Simulation summary

When Hg3S2Se [Cc] is calculated with MACE-MPA-0 (machine-learned potential), the Hill shear modulus is 13.84 GPa, the Young's modulus (Voigt–Reuss–Hill average) is 37.65 GPa, the highest zone-center phonon frequency of the computed cell is 247.4 cm⁻¹ and the E − E(Imm2 ordering) is -0.201 meV per atom.
When monoclinic KH₂PO₃Te [Cm] is calculated with PBEsol, the Hill shear modulus is 13.37 GPa, the Young's modulus (Voigt–Reuss–Hill average) is 32.69 GPa, the Poisson's ratio ν_H in the Hill approximation is 0.223, the longitudinal acoustic velocity (polycrystalline average) is 3.443 km s⁻¹ and the transverse acoustic velocity v_T in polycrystalline form is 2.056 km s⁻¹.
When trigonal ScIn₂N₃ [P3m1] is calculated with PBEsol, the Hill shear modulus is 48.05 GPa, the Young's modulus (Voigt–Reuss–Hill average) is 129.3 GPa, the elastic constant C11 is 228.5 GPa, the elastic constant C12 is 109.2 GPa and the elastic constant C13 is 86.82 GPa.
We ran PET-OMat-S (machine-learned potential) on trigonal Te [P3121] and found that its Hill shear modulus is 11.33 GPa, its Young's modulus (Voigt–Reuss–Hill average) is 29.48 GPa, its elastic constant C11 is 31.87 GPa, its elastic constant C12 is 15.99 GPa, its elastic constant C13 is 21.41 GPa and its elastic constant C33 is 49.42 GPa. When it is measured, the shear modulus is 15.7 GPa (A8), the Young's modulus is 41 GPa, the C11 is 33 GPa (single crystal), the C12 is 9 GPa (single crystal, 293 K, ultrasonic), the C13 is 24.5 GPa (single crystal) and the C33 is 70.8 GPa (trigonal, single crystal, 298 K).
We ran PBEsol on cubic MgO [Fm3̄m] and found that its Hill shear modulus is 127.5 GPa, its Young's modulus (Voigt–Reuss–Hill average) is 302.8 GPa, its Poisson's ratio ν_H in the Hill approximation is 0.187, its longitudinal acoustic velocity (polycrystalline average) is 9.608 km s⁻¹, its transverse acoustic velocity v_T in polycrystalline form is 5.962 km s⁻¹ and its Θ_D (elastic) is 929.7 K. Experiment gives MgO (Fm-3m) a shear modulus of 128 GPa (cubic, polycrystal, 293 K), a Young's modulus of 315 GPa (ceramic, 293 K), a Poisson's ratio of 0.18 (rock salt, 293 K), a longitudinal speed of sound of 9.68 km/s (periclase), a transverse speed of sound of 5.997 km/s (periclase, polycrystal, 298 K, ultrasonic interferometry) and a Debye temperature of 940 K (periclase, approximate value).
When NaCl-type LaP is calculated with PET-OMat-S (machine-learned potential), the Hill shear modulus is 40.35 GPa, the Young's modulus (Voigt–Reuss–Hill average) is 101.3 GPa, the elastic constant C11 is 154.9 GPa, the elastic constant C12 is 26.32 GPa and the elastic constant C44 is 29.27 GPa.
When trigonal Li₃Ag₃PAs [P3m1] is calculated with MACE-MPA-0 (machine-learned potential), the Hill shear modulus is 17.77 GPa, the Young's modulus (Voigt–Reuss–Hill average) is 48.11 GPa, the elastic constant C11 is 92.89 GPa, the elastic constant C12 is 57.92 GPa, the elastic constant C13 is 26.04 GPa and the elastic constant C33 is 92.64 GPa.
When rhombohedral SnSi₁₁ [R3] is calculated with PET-OMat-S (machine-learned potential), the Hill shear modulus is 54.08 GPa, the Young's modulus (Voigt–Reuss–Hill average) is 132.4 GPa, the elastic constant C11 is 155.9 GPa, the elastic constant C12 is 48.64 GPa, the elastic constant C13 is 31.99 GPa and the elastic constant C33 is 182.6 GPa.
When orthorhombic PdPtNi₂ [Pmm2] is calculated with SevenNet-0 (machine-learned potential), the Hill shear modulus is 47.61 GPa, the Young's modulus (Voigt–Reuss–Hill average) is 132.8 GPa, the Poisson's ratio ν_H in the Hill approximation is 0.395, the longitudinal acoustic velocity (polycrystalline average) is 4.572 km s⁻¹, the transverse acoustic velocity v_T in polycrystalline form is 1.904 km s⁻¹ and the Θ_D (elastic) is 271.1 K.
We ran SevenNet-0 (machine-learned potential) on hexagonal Lu₂InGaO₆ [P6̄m2] and found that its Hill shear modulus is 61.20 GPa, its Young's modulus (Voigt–Reuss–Hill average) is 162.6 GPa, its elastic constant C11 is 237.8 GPa, its elastic constant C12 is 128.9 GPa, its elastic constant C13 is 120.0 GPa and its elastic constant C33 is 209.3 GPa.
We ran LDA on rhombohedral BiSbSe₂Te [R3m] and found that its Hill shear modulus is 27.76 GPa, its Young's modulus (Voigt–Reuss–Hill average) is 69.18 GPa, its elastic constant C11 is 96.17 GPa, its elastic constant C12 is 25.70 GPa and its elastic constant C13 is 30.33 GPa.
We ran MACE-MPA-0 (machine-learned potential) on orthorhombic Co₂PtPd [Pmmm] and found that its Hill shear modulus is 98.80 GPa, its Young's modulus (Voigt–Reuss–Hill average) is 254.1 GPa, its Poisson's ratio ν_H in the Hill approximation is 0.286, its longitudinal acoustic velocity (polycrystalline average) is 5.054 km s⁻¹, its transverse acoustic velocity v_T in polycrystalline form is 2.767 km s⁻¹ and its Θ_D (elastic) is 385.8 K.
We ran MACE-MPA-0 (machine-learned potential) on wurtzite GaAs and found that its Hill shear modulus is 31.75 GPa, its Young's modulus (Voigt–Reuss–Hill average) is 82.07 GPa, its elastic constant C11 is 110.8 GPa, its elastic constant C12 is 50.30 GPa, its elastic constant C13 is 32.56 GPa and its elastic constant C33 is 140.6 GPa. Experimentally, GaAs (F-43m) has a Young's modulus of 117 GPa. Experimentally, GaAs (phase not stated) has a shear modulus of 46.6 GPa (isotropic average).
We ran MACE-MPA-0 (machine-learned potential) on VZr2CN2 [I4mm] and found that its Hill shear modulus is 133.7 GPa, its Young's modulus (Voigt–Reuss–Hill average) is 336.7 GPa, its elastic constant C11 is 415.4 GPa, its elastic constant C12 is 148.1 GPa, its elastic constant C13 is 125.5 GPa and its elastic constant C33 is 471.8 GPa.
When ZrS2 [Pca21] is calculated with PBEsol, the Hill shear modulus is 41.99 GPa, the Young's modulus (Voigt–Reuss–Hill average) is 109.5 GPa, the energy per atom referenced to the Fm3̄m structure is -186.2 meV per atom, the Poisson's ratio ν_H in the Hill approximation is 0.304 and the longitudinal acoustic velocity (polycrystalline average) is 5.809 km s⁻¹.
We ran PET-OMAD-S+D3(BJ) (machine-learned potential) on monoclinic GeHf₅N₈ [Pm] and found that its Hill shear modulus is 47.96 GPa, its Young's modulus (Voigt–Reuss–Hill average) is 129.6 GPa, its Poisson's ratio ν_H in the Hill approximation is 0.351, its longitudinal acoustic velocity (polycrystalline average) is 4.920 km s⁻¹, its transverse acoustic velocity v_T in polycrystalline form is 2.357 km s⁻¹ and its Θ_D (elastic) is 321.4 K.
We ran PBEsol on tetragonal LaOCl [P4/nmm] and found that its Hill shear modulus is 38.27 GPa, its Young's modulus (Voigt–Reuss–Hill average) is 98.99 GPa, its elastic constant C11 is 145.1 GPa, its elastic constant C12 is 51.62 GPa and its elastic constant C13 is 57.96 GPa.
We ran SevenNet-l3i5 (machine-learned potential) on hexagonal Sr₂Ag₅Cd₅ [P6̄m2] and found that its Hill shear modulus is 14.34 GPa, its Young's modulus (Voigt–Reuss–Hill average) is 39.32 GPa, its elastic constant C11 is 66.38 GPa, its elastic constant C12 is 39.14 GPa, its elastic constant C13 is 40.68 GPa and its elastic constant C33 is 84.94 GPa.
We ran SevenNet-l3i5 (machine-learned potential) on monoclinic Ag₂PdSn [Pm] and found that its Hill shear modulus is 18.63 GPa and its Young's modulus (Voigt–Reuss–Hill average) is 52.45 GPa.
When tetragonal Ga₃P₂As [I4̄m2] is calculated with PBEsol, the Hill shear modulus is 49.63 GPa, the Young's modulus (Voigt–Reuss–Hill average) is 123.3 GPa, the elastic constant C11 is 155.4 GPa, the elastic constant C12 is 27.85 GPa and the elastic constant C13 is 56.61 GPa.
We ran GFN1-xTB (tight binding) on rock-salt InP [Fm3̄m] and found that its Hill shear modulus is 50.52 GPa, its Young's modulus (Voigt–Reuss–Hill average) is 129.8 GPa, its energy difference ΔE with respect to the wurtzite phase is -17.91 meV per atom, its Poisson's ratio ν_H in the Hill approximation is 0.284, its longitudinal acoustic velocity (polycrystalline average) is 5.270 km s⁻¹ and its transverse acoustic velocity v_T in polycrystalline form is 2.894 km s⁻¹. Experimentally, InP (F-43m) has a shear modulus of 34 GPa, a Poisson's ratio of 0.36 and a longitudinal speed of sound of 4.99 km/s. Experimentally, InP (zincblende, F-43m) has a Young's modulus of 92 GPa (single crystal, 300 K, any direction within (111) plane, derived from measured elastic constants, ultrasound velocity) and a transverse speed of sound of 3.103 km/s (300 K, one of two shear modes).
We ran MACE-MPA-0 (machine-learned potential) on hexagonal AuCuSn₂ [P6̄m2] and found that its Hill shear modulus is 18.92 GPa, its Young's modulus (Voigt–Reuss–Hill average) is 52.10 GPa, its elastic constant C11 is 90.20 GPa, its elastic constant C12 is 66.89 GPa, its elastic constant C13 is 50.59 GPa and its elastic constant C33 is 118.4 GPa.
We ran SevenNet-0 (machine-learned potential) on orthorhombic CuCo₂O₂S₂ [Imma] (remark: doubtful: it relaxed to a cell whose proportions differ from the given one's by over 8%) and found that its Hill shear modulus is 34.07 GPa, its Young's modulus (Voigt–Reuss–Hill average) is 94.05 GPa, its Poisson's ratio ν_H in the Hill approximation is 0.380, its longitudinal acoustic velocity (polycrystalline average) is 5.479 km s⁻¹, its transverse acoustic velocity v_T in polycrystalline form is 2.407 km s⁻¹ and its Θ_D (elastic) is 361.6 K.
We ran PET-OMat-S (machine-learned potential) on cubic KVH₃ [Pm3̄m] and found that its Hill shear modulus is 33.78 GPa, its Young's modulus (Voigt–Reuss–Hill average) is 81.95 GPa, its Poisson's ratio ν_H in the Hill approximation is 0.213, its longitudinal acoustic velocity (polycrystalline average) is 6.015 km s⁻¹, its transverse acoustic velocity v_T in polycrystalline form is 3.633 km s⁻¹ and its Θ_D (elastic) is 521.2 K.